Simulation summary

When orthorhombic IrSi(101) deposited on orthorhombic BiF$_{3}$(010) is calculated with r2SCAN+rVV10 (remark: this method failed a lab check: work of separation), the work of separation is 0.915 J/m². We ran r²SCAN on K2NiF4-type Ba$_{2}$SnO$_{4}$ and found that its electron mass in the lightest direction is 0.40 mₑ, its electron mass in the heaviest direction is 0.43 mₑ, its electrons' distance to the next band at their edge is 1.35 eV, its electrons' least distance to the next band, among the states near their edge is 1.11 eV, its distance from the electrons' edge to the other spin's is 0.00 eV and its hole mass in the lightest direction is 1.66 mₑ.